InGaZnO₄ (amorphous, low density, 4.75 g/cm³), O atom (bonded to 2 In and 1 Ga; 2.82 Å from the defect) at an O vacancy (charge 0; the missing O was bonded to 2 Ga and 1 Zn; nearest metals Zn at 1.3 Å, Ga at 1.6 Å, Ga at 1.7 Å, Ga at 3.5 Å and In at 3.8 Å) | r²SCAN (remark: not checked against measurements; a learned potential made the glass; with the core hole its sign may differ) | O 1s binding energy shift in the initial-state approximation, relative to the O mean in the pristine film -0.06 eV | initial-state chemical shift of the O 1s XPS binding energy from the same atom's defect-free value 0.14 eV
a-InGaZnO (In:Ga:Zn = 1:1:4), Zn atom (neighbours O at 1.90, 1.97, 2.05 and 2.06 Å; H at 1.78 Å; nearest metal Zn at 2.96 Å; 1.78 Å from the defect) at interstitial H (charge 0; as H on metal; nearest metals Zn at 1.8 Å, Zn at 1.8 Å, Ga at 3.1 Å, In at 3.1 Å and Zn at 3.2 Å) | LAK on r2SCAN geometries (remark: a learned potential made the glass; the structure isn't a minimum in HSE06; this form is never the stable one in HSE06) | s-channel spin population in the atom's projector augmented-wave sphere -0.013 electrons | p contribution to the atom's net spin in its projector augmented-wave (PAW) sphere -0.001 electrons | d-orbital spin population in the atom's PAW sphere 0.079 electrons